Within MACE-MPA-0 (machine-learned potential), Ga3Ni4Ti [I4/mmm, No. 139] is found to have a lowest zone-center optical phonon frequency (negative if imaginary) of 90.98 1/cm. Within MACE-MPA-0 (machine-learned potential), ordered Hf0.5Zr0.5Cr2 [P-3m1, No. 164] is found to have a lowest zone-center optical phonon frequency (negative if imaginary) of 82.21 1/cm. Within SevenNet-l3i5 (machine-learned potential), As3Ga4In3N4 [R3m, No. 160] is found to have a lowest zone-center optical phonon frequency (negative if imaginary) of 28.27 1/cm. Within PET-OMat-S (machine-learned potential), CoFeNi4Pt4 [P4mm, No. 99] is found to have a lowest zone-center optical phonon frequency (negative if imaginary) of 44.83 1/cm. Within PET-OMAD-S (machine-learned potential), C4Nb2TaW [R3m, No. 160] is found to have a lowest zone-center optical phonon frequency (negative if imaginary) of 77.15 1/cm. Al7Ba2CdIr2 [P2/m, No. 10] was studied in DFT-PBEsol, where its lowest zone-center optical phonon frequency (negative if imaginary) equals 57.36 1/cm. CdPb2Se4Sn [Cmmm, No. 65] was studied in PET-MAD-S 1.6 (machine-learned potential), where its lowest zone-center optical phonon frequency (negative if imaginary) equals -33.07 1/cm. Within DFT-PBEsol, CoO2Rb [P6_3/mmc, No. 194] is found to have a lowest zone-center optical phonon frequency (negative if imaginary) of 78.11 1/cm. Within PET-OMat-S (machine-learned potential), Co2O3Sr [Cmmm, No. 65] is found to have a lowest zone-center optical phonon frequency (negative if imaginary) of 124.0 1/cm. Mg6O8Ti [Fm-3m, No. 225] (-1% uniaxial deformation along [001]) was studied in DFT-PBEsol, where its lowest zone-center optical phonon frequency (negative if imaginary) equals 188.9 1/cm. Cr8Ta [I4/mmm] was studied in MACE-MPA-0 (machine-learned potential), where its lowest zone-center optical phonon frequency (negative if imaginary) equals 115.1 1/cm. Within DFT-HSE06, BOs6Si2 [P-62m, No. 189] is found to have a lowest zone-center optical phonon frequency (negative if imaginary) of 75.95 1/cm. Within PET-OMAD-S (machine-learned potential), AlIn5N4P2 [R3, No. 146] is found to have a lowest zone-center optical phonon frequency (negative if imaginary) of 68.01 1/cm. AgIn2Ni2 [P3m1, No. 156] was studied in DFT-PBEsol, where its lowest zone-center optical phonon frequency (negative if imaginary) equals 90.47 1/cm. Within DFT-HSE06, LiIrSn2O6 [R3] is found to have a lowest zone-center optical phonon frequency (negative if imaginary) of 152.3 1/cm. Within r2SCAN+D3(BJ), C10H8Br2Fe [P2_1, No. 4] (external pressure of 3 GPa) is found to have a lowest zone-center optical phonon frequency (negative if imaginary) of 46.10 1/cm. Hg2MgSSe2 [P-3m1, No. 164] was studied in PET-MAD-S 1.6 (machine-learned potential), where its lowest zone-center optical phonon frequency (negative if imaginary) equals -104.9 1/cm. Within MACE-MPA-0 (machine-learned potential), CdO4Sc2 [P-42m, No. 111] is found to have a lowest zone-center optical phonon frequency (negative if imaginary) of 99.87 1/cm. MoN4Ru2V [P3m1, No. 156] was studied in MACE-MPA-0 (machine-learned potential), where its lowest zone-center optical phonon frequency (negative if imaginary) equals 51.21 1/cm. BaCdPF [P4/nmm] was studied in SevenNet-0 (machine-learned potential), where its lowest zone-center optical phonon frequency (negative if imaginary) equals 45.92 1/cm. Within PET-OMat-S (machine-learned potential), Lu4ScAl5 [P4/mmm] is found to have a lowest zone-center optical phonon frequency (negative if imaginary) of 54.80 1/cm. Within vdW-DF2, BaF2Li2S2Sr [P4mm, No. 99] is found to have a lowest zone-center optical phonon frequency (negative if imaginary) of 85.01 1/cm. Within CHGNet 0.3.0 (machine-learned potential), Co4LaNaO8 [F-43m, No. 216] is found to have a lowest zone-center optical phonon frequency (negative if imaginary) of -81.31 1/cm. Fe7Ni [Pmmm] was studied in EAM (force field), where its lowest zone-center optical phonon frequency (negative if imaginary) equals 63.22 1/cm.